Simulation summary

Formula	Case	Functional	Remark	Shortest Fe-Fe distance within the cluster [Å]	Shortest distance to a surface H atom [Å]	Net Bader charge on the cluster [e]	Net Hirshfeld spin moment on the cluster [μB]	Adhesion energy against the free cluster frozen in this shape (positive if bound) [eV]
5-atom Fe cluster on CH3-terminated Si(111), with one CH3 per top-layer Si atom	lowest-energy non-flat-lying structure	r²SCAN+rVV10	may include a change of the surface itself; an atom lies within the surface; the lowest form lies wholly beneath the top layer	2.22	1.87	0.02	12.0	4.47